Computed values

Calculations on the NaBC (11-20) surface [P6_3/mmc] (5.6 Å film) with HISS yield a theoretical band gap of 1.90 eV. With HISS, we obtain for a neutral native Ge interstitial (Ge_i) in CaPt4Ge2 [P4_2/mnm] (28-atom cell) a density of states within about 0.4 eV of the Fermi level of 0.286 states/eV per atom.